DFT results

Crystal  Space group  Theory  Calculated direct band gap [eV]
Ba2BiCuSe4  I-42d  r²SCAN+rVV10  1.11
KAlC$_{2}$O$_{6}$  R-3m  r²SCAN+rVV10  3.92